Calculated properties

* MgO (space group No. 225), F–vacancy defect pair ($\mathrm{F_{O}}$–$\mathrm{V_{Mg}}$), charge 0, spin 1/2, about C4v symmetry, nucleus: Mg with 6 O at 2.04 to 2.15 Å, 2.15 Å from the atom with the most spin, mean of 4 alike: DD-PBE0 on HSE06 geometries (remark: HSE06, which gave the structure, may spread the hole too far) C$_{Q}$(²⁵Mg) 3.94 MHz, spin-up minus spin-down electron count in the atom's Voronoi cell -0.005 electrons
* Co substituting for Ir at the coincidence interface of IrAl(110) with O-terminated α-quartz SiO2(0001), substituting on the most open Ir site, one solute atom per 1.27 nm², matched at 10:6 surface cells, rotated by 0°, SiO2 strained by 1.4% and -0.6%: r²SCAN (remark: not checked against measurements; an idealized interface, with no sites tried inside the SiO2; the partner has distorted; the host has moments that may be an artifact) solute binding energy relative to a substitutional site in bulk IrAl, negative if bound -1.17 eV